Ca2Ir4Ga3Al (P-4m2); DFT-r2SCAN; Fermi-level DOS projected onto Ca 3d orbitals (per eV per Ca atom): 0.14; Fermi-level DOS projected onto Ir 5d orbitals (per eV per Ir atom): 0.35; Fermi-level DOS projected onto Ga 4s orbitals (per eV per Ga atom): 0.050; Fermi-level DOS projected onto Ga 4p orbitals (per eV per Ga atom): 0.26; Fermi-level DOS projected onto Al 3p orbitals (per eV per Al atom): 0.23